First-principles data

| Formula | Functional | Distance to the nearest Zn atom (at the step's foot) [Å] | Bader charge (at the step's foot) [e] | Magnitude of its Hirshfeld spin moment (at the step's foot) [μB] |
|---|---|---|---|---|
| single Ag adatom at an A step (with a square microfacet) of Zn(0001) | r²SCAN+rVV10 | 2.60 | -0.18 | 0.00 |